Simulation summary

crystal  symmetry  method  remark  result
orthorhombic HfTa$_3$Si$_2$  Fmm2  PET-OMat-S (machine-learned potential)  -  shear modulus (Hill average) 105.2 GPa; Young's modulus (Hill average) 265.9 GPa; Poisson's ratio (Hill average) 0.263; longitudinal speed of sound in a polycrystal 5.043 km/s; transverse speed of sound in a polycrystal 2.859 km/s; elastic Debye temperature 370.2 K
monoclinic CsRb$_2$TlCl$_4$  P2/m  PET-OMat-S (machine-learned potential)  -  shear modulus (Hill average) 7.01 GPa; Young's modulus (Hill average) 18.07 GPa; Poisson's ratio (Hill average) 0.289; longitudinal speed of sound in a polycrystal 2.594 km/s; transverse speed of sound in a polycrystal 1.414 km/s; elastic Debye temperature 139.1 K
rhombohedral SbRhF$_6$  R$\bar{3}$  SevenNet-0 (machine-learned potential)  -  shear modulus (Hill average) 23.17 GPa; Young's modulus (Hill average) 51.18 GPa; elastic constant C11 44.41 GPa; elastic constant C12 -6.35 GPa; elastic constant C13 19.63 GPa; elastic constant C33 62.60 GPa
Cs3SeO4F  P-43m  PBEsol+D4  -  shear modulus (Hill average) 11.19 GPa; Young's modulus (Hill average) 29.46 GPa; elastic constant C11 39.34 GPa; elastic constant C12 20.35 GPa; elastic constant C44 12.50 GPa
trigonal Cd$_3$Hg$_2$ZnS$_6$  P3m1  PET-OMAD-S (machine-learned potential)  -  shear modulus (Hill average) 16.32 GPa; Young's modulus (Hill average) 44.93 GPa; elastic constant C11 80.25 GPa; elastic constant C12 50.39 GPa; elastic constant C13 45.76 GPa; elastic constant C33 102.1 GPa
monoclinic Sn$_2$Si$_3$Ge$_3$  Cm  DFT-LDA  -  shear modulus (Hill average) 49.33 GPa; Young's modulus (Hill average) 120.5 GPa; highest zone-centre vibration of the computed cell 468.1 cm⁻¹; energy of mixing from SnSi3 and SnGe3 in the Cm structure -3.310 meV/atom; Poisson's ratio (Hill average) 0.221; Vickers hardness (empirical estimate) 7.449 GPa
trigonal Ba$_2$PbS$_3$  P$\bar{3}$m1  PET-MAD-S 1.6 (machine-learned potential)  -  shear modulus (Hill average) 26.58 GPa; Young's modulus (Hill average) 66.74 GPa; elastic constant C11 79.66 GPa; elastic constant C12 24.46 GPa; elastic constant C13 33.53 GPa; elastic constant C33 66.68 GPa
cubic Cd$_6$HfO$_8$  Fm$\bar{3}$m  DFT (PBEsol)  -  shear modulus (Hill average) 43.66 GPa; Young's modulus (Hill average) 117.4 GPa; elastic constant C11 181.2 GPa; elastic constant C12 97.75 GPa; elastic constant C44 45.00 GPa; highest zone-centre vibration of the computed cell 581.7 cm⁻¹
cubic SrSi$_2$  P4$_3$32  PET-OMAD-S (machine-learned potential)  -  shear modulus (Hill average) 30.91 GPa; Young's modulus (Hill average) 78.77 GPa; elastic constant C11 83.87 GPa; elastic constant C12 45.30 GPa; elastic constant C44 42.41 GPa; highest zone-centre vibration of the computed cell 419.3 cm⁻¹
hexagonal LiSrSb  P$\bar{6}$m2  SevenNet-l3i5 (machine-learned potential)  -  shear modulus (Hill average) 16.36 GPa; Young's modulus (Hill average) 42.17 GPa; elastic constant C11 61.39 GPa; elastic constant C12 22.80 GPa; elastic constant C13 19.68 GPa; elastic constant C33 53.87 GPa
orthorhombic BaS$_3$  Cmcm  PET-OMAD-S (machine-learned potential)  -  shear modulus (Hill average) 10.89 GPa; Young's modulus (Hill average) 28.28 GPa; Poisson's ratio (Hill average) 0.298; longitudinal speed of sound in a polycrystal 3.382 km/s; transverse speed of sound in a polycrystal 1.813 km/s; elastic Debye temperature 195.6 K
tetragonal Mg$_4$HgO$_5$  I4/m  PET-MAD-S 1.6 (machine-learned potential)  -  shear modulus (Hill average) 85.72 GPa; Young's modulus (Hill average) 215.1 GPa; elastic constant C11 234.5 GPa; elastic constant C12 91.68 GPa; elastic constant C13 103.5 GPa; elastic constant C33 250.0 GPa
tetragonal TiNi$_2$Si$_2$  P4/mbm  PET-OMat-S (machine-learned potential)  -  shear modulus (Hill average) 63.63 GPa; Young's modulus (Hill average) 169.7 GPa; elastic constant C11 314.6 GPa; elastic constant C12 117.1 GPa; elastic constant C13 99.17 GPa; elastic constant C33 275.0 GPa
tetragonal Fe$_2$CoNiPd$_4$P$_4$  I$\bar{4}$2m  PET-OMat-S (machine-learned potential)  -  shear modulus (Hill average) 56.73 GPa; Young's modulus (Hill average) 154.0 GPa; highest zone-centre vibration of the computed cell 449.4 cm⁻¹; energy of mixing from FeCoPd2P2 and FeNiPd2P2 in the P-4m2 structure -6.209 meV/atom; Poisson's ratio (Hill average) 0.357; longitudinal speed of sound in a polycrystal 5.502 km/s
cubic RuPdZnGa  F$\bar{4}$3m  MACE-MPA-0 (machine-learned potential)  -  shear modulus (Hill average) 65.88 GPa; Young's modulus (Hill average) 174.4 GPa; elastic constant C11 225.8 GPa; elastic constant C12 134.1 GPa; elastic constant C44 83.99 GPa; Poisson's ratio (Hill average) 0.324
SrCu2Al9  P6/mmm  MACE-MPA-0 (machine-learned potential)  -  shear modulus (Hill average) 28.57 GPa; Young's modulus (Hill average) 75.09 GPa; elastic constant C11 109.3 GPa; elastic constant C12 62.39 GPa; elastic constant C13 41.20 GPa; elastic constant C33 101.5 GPa
orthorhombic WRu$_2$Ir  Ama2  MACE-MPA-0 (machine-learned potential)  -  shear modulus (Hill average) 204.7 GPa; Young's modulus (Hill average) 522.1 GPa; Poisson's ratio (Hill average) 0.275; longitudinal speed of sound in a polycrystal 6.336 km/s; transverse speed of sound in a polycrystal 3.528 km/s; elastic Debye temperature 478.6 K
monoclinic MgSb$_2$F$_8$  C2/m  HSE06+D3(BJ)  -  shear modulus (Hill average) 18.41 GPa; Young's modulus (Hill average) 47.69 GPa; Poisson's ratio (Hill average) 0.295
Fe6AlGaSi4  I4/mmm  PET-OMat-S (machine-learned potential)  -  shear modulus (Hill average) 117.5 GPa; Young's modulus (Hill average) 297.3 GPa; highest zone-centre vibration of the computed cell 423.0 cm⁻¹; energy of mixing from Fe3AlSi2 and Fe3GaSi2 in the P4/mmm structure -0.906 meV/atom; Poisson's ratio (Hill average) 0.265; longitudinal speed of sound in a polycrystal 7.297 km/s
tetragonal Li$_2$MgCdAs$_2$  P$\bar{4}$m2  MACE-MPA-0 (machine-learned potential)  -  shear modulus (Hill average) 28.93 GPa; Young's modulus (Hill average) 73.57 GPa; elastic constant C11 94.62 GPa; elastic constant C12 31.24 GPa; elastic constant C13 35.71 GPa; elastic constant C33 88.22 GPa
LuAl2Ga2N5  R3m  SevenNet-l3i5 (machine-learned potential)  doubtful: the cell is unstable against strain in DFT  shear modulus (Hill average) 47.96 GPa; Young's modulus (Hill average) 131.5 GPa; elastic constant C11 290.5 GPa; elastic constant C12 112.6 GPa; elastic constant C13 89.10 GPa; elastic constant C33 363.0 GPa
orthorhombic WTiC$_2$  Amm2  PET-OMat-S (machine-learned potential)  -  shear modulus (Hill average) 146.1 GPa; Young's modulus (Hill average) 372.5 GPa; Poisson's ratio (Hill average) 0.275; longitudinal speed of sound in a polycrystal 6.843 km/s; transverse speed of sound in a polycrystal 3.811 km/s; elastic Debye temperature 576.0 K
monoclinic Mg$_4$CoNiO$_6$  C2/m  MACE-MPA-0 (machine-learned potential)  -  shear modulus (Hill average) 100.6 GPa; Young's modulus (Hill average) 252.0 GPa; highest zone-centre vibration of the computed cell 547.3 cm⁻¹; energy of mixing from Mg2NiO3 and Mg2CoO3 in the P-3m1 structure 5.933 meV/atom; Poisson's ratio (Hill average) 0.253; longitudinal speed of sound in a polycrystal 8.312 km/s
monoclinic Ge$_4$I$_5$Br$_3$  Cm  rVV10  -  shear modulus (Hill average) 9.83 GPa; Young's modulus (Hill average) 25.23 GPa; highest zone-centre vibration of the computed cell 169.8 cm⁻¹; energy of mixing from GeI2 and GeBr2 in the P-3m1 structure 6.804 meV/atom; Poisson's ratio (Hill average) 0.283